Computed values

Compound; Symmetry; Functional; Lattice parameter a [angstrom]; c-axis lattice parameter [angstrom]; Mass density [g/cm^3]; ⟨dNN⟩ [angstrom]; Minimum first-shell coordination distance d_min of Fe [angstrom]; Maximum first-shell bond length around iron [angstrom]
V3Fe3Sn2; P-6m2, #187; DFT (PBE); 5.557; 4.406; 7.861; 2.564; 2.485; 3.072